First-principles data

amorphous InGaZnO4 of low density (5.53 g/cm³), O atom (bonded to 1 In, 1 Ga and 2 Zn; 3.92 Å from the defect) at an O vacancy holding one H (charge +1; as H on metal; the missing O was bonded to 3 Ga and 1 Zn; nearest metals Ga at 2.1 Å, Zn at 2.2 Å, Ga at 2.4 Å, Ga at 2.5 Å and Ga at 3.1 Å)
functional: LAK on r²SCAN geometries
remark: such values missed their lab check; a learned potential made the glass; the structure isn't a minimum in HSE06
C_Q(¹⁷O): -1.82 MHz

amorphous In-Ga-Zn-O (In:Ga:Zn = 1:4:1), O atom (bonded to 2 In and 1 Ga; 2.65 Å from the defect) at an O vacancy (charge +2; the missing O was bonded to 1 In and 2 Ga; nearest metals In at 2.2 Å, Ga at 2.7 Å, Ga at 2.8 Å, In at 3.3 Å and Ga at 3.5 Å)
functional: LAK on r²SCAN geometries
remark: such values missed their lab check; a learned potential made the glass
C_Q(¹⁷O): 5.00 MHz

amorphous In-Ga-Zn-O (In:Ga:Zn = 3:1:2), O atom (bonded to 3 In and 1 Zn; 3.92 Å from the defect) at interstitial H (charge +1; as a hydroxyl; nearest metals Zn at 2.3 Å, Zn at 2.5 Å, Zn at 2.5 Å, In at 2.6 Å and In at 2.7 Å)
functional: r2SCAN
remark: such values missed their lab check; a learned potential made the glass
C_Q(¹⁷O): 2.29 MHz
ηQ: 0.49

amorphous In-Ga-Zn oxide (In:Ga:Zn = 5:1:6), O atom (bonded to 2 In and 2 Zn; 3.66 Å from the defect) at interstitial H (charge -1; as H on metal; nearest metals In at 1.9 Å, Zn at 1.9 Å, Zn at 3.0 Å, In at 3.1 Å and In at 3.3 Å)
functional: r2SCAN
remark: such values missed their lab check; a learned potential made the glass; usually not the lowest form at this charge
C_Q(¹⁷O): 2.55 MHz
ηQ: 0.41

amorphous In-Ga oxide (In:Ga = 1:1), O atom (bonded to 3 In and 1 Ga at 1.84 to 2.41 Å), defect-free, quenched sample 4
functional: r²SCAN with semicore states
remark: such values missed their lab check; a learned potential made the glass
C_Q(¹⁷O): -2.24 MHz

amorphous In-Ga-Zn-O (In:Ga:Zn = 10:1:1), O atom (bonded to 4 In; 2.60 Å from the defect) at interstitial H (charge +1; as a hydroxyl; nearest metals In at 2.7 Å, In at 2.7 Å, In at 2.8 Å, In at 2.8 Å and In at 2.9 Å)
functional: HSE06 on r²SCAN geometries
remark: such values missed their lab check; a learned potential made the glass
C_Q(¹⁷O): -1.77 MHz

amorphous In-Ga-Zn-O (In:Ga:Zn = 4:2:3), O atom (bonded to 1 In, 1 Ga and 2 Zn at 1.92 to 2.37 Å), pristine, quenched model 4
functional: HSE06 on r²SCAN geometries
remark: such values missed their lab check; a learned potential made the glass
C_Q(¹⁷O): -2.28 MHz

amorphous In-Ga-Zn-O (In:Ga:Zn = 1:1:4), O atom (neighbours Zn at 1.94 Å (which has 5 O), Zn at 2.02 Å (4 O), In at 2.08 Å (5 O), Zn at 2.19 Å (4 O); 2.21 Å from the defect) at an O vacancy holding one H (charge -1; as H on metal; the missing O was bonded to 1 In and 3 Zn; nearest metals Ga at 1.5 Å, In at 1.8 Å, Zn at 2.5 Å, Zn at 2.6 Å and Zn at 3.3 Å)
functional: r2SCAN
remark: such values missed their lab check; a learned potential made the glass; metals trap two of the electrons, and in HSE06 such forms are almost never as stable as charge +1
C_Q(¹⁷O): 3.63 MHz
ηQ: 0.34